Formula & Space group & System & Method & Remark & Surface energy [J/m2] \\
\hline
triclinic AgSb2F12(10-2) & P-1, no. 2 & - & r2SCAN+rVV10 & - & 0.25 \\
tetragonal Ti3Ge(110) & I-4, no. 82 & - & r2SCAN & - & 1.77 \\
C14 TiMn2(11-22) & - & - & r2SCAN & - & 2.12 \\
triclinic Li2BiS3(100) & P-1, no. 2 & - & r2SCAN & - & 0.27 \\
Cu3PSe4 & Pmn21 & (120) surface & r2SCAN & - & 0.22 \\
B2 TiBe(210) & - & - & PBEsol & - & 2.88 \\
rhombohedral AuScS2(01-12) & R-3m, no. 166 & - & r2SCAN & - & 0.44 \\
Mg5Se4S & I-4 & (110) surface & r2SCAN & - & 0.71 \\
Sc4Rh7Ge6 & Im-3m & (111) surface & r2SCAN & - & 1.67 \\
orthorhombic SrNbO3(010) & - & - & r2SCAN & - & 1.31 \\
hexagonal PF5(11-21) & P63/mmc, no. 194 & - & r2SCAN+rVV10 & - & 0.12 \\
trigonal LiAgI2(20-21) & P3m1, no. 156 & - & r2SCAN & - & 0.16 \\
hexagonal Nb3Te4(10-10) & P63/m, no. 176 & - & r2SCAN & - & 0.49 \\
monoclinic HfTi3O8(111) & P2/c, no. 13 & - & r2SCAN+U & - & 1.14 \\
TiGeF6 & Fm-3m & (311) surface & r2SCAN & perhaps lowered by a distortion & 0.09 \\
tetragonal Hf4NiGa(111) & P4/mcc, no. 124 & - & r2SCAN & - & 2.10 \\
rhombohedral Th2Mn2Co15(01-11) & R-3m, no. 166 & - & r2SCAN & - & 2.18 \\
HfZrC & C2/m & (101) surface & PBEsol & - & 1.99 \\
rhombohedral NaInS2(21-34) & R-3m, no. 166 & - & r2SCAN & - & 0.49 \\
hexagonal Hf2Ta2Al3(21-31) & P6/mmm, no. 191 & - & r2SCAN & - & 2.24 \\
orthorhombic MgMo2O5(110) & Cmcm, no. 63 & - & r2SCAN & - & 0.77 \\
tetragonal KReO4(114) & I41/a, no. 88 & - & r2SCAN & - & 0.24 \\
cubic perovskite MgSnO3(211) & - & - & r2SCAN & perhaps lowered by a distortion & 0.67 \\
rhombohedral HgAl2O(BO3)2(10-14) & R32, no. 155 & - & r2SCAN & - & 0.64 \\
orthorhombic Hg4Te3Se(100) & Pmn21, no. 31 & - & r2SCAN+rVV10 & - & 0.23 \\
V2Cu3Sb4 & P63/mmc & (10-10) surface & r2SCAN & - & 0.98 \\
tetragonal LuIrPtSi2(101) & P4/nmm, no. 129 & - & r2SCAN & - & 1.87 \\
orthorhombic La2CuSn6(111) & Amm2, no. 38 & - & r2SCAN & - & 0.78 \\
tetragonal Sc3Au4Zn2(114) & I4/mmm, no. 139 & - & r2SCAN & - & 1.28 \\
tetragonal TiFePt2(111) & I4/mmm, no. 139 & - & r2SCAN & - & 2.36 \\
Ga2SiS & I-42d & (102) surface & r2SCAN & - & 0.82 \\
Mg4SiS6 & Cc & (100) surface & r2SCAN & - & 0.49 \\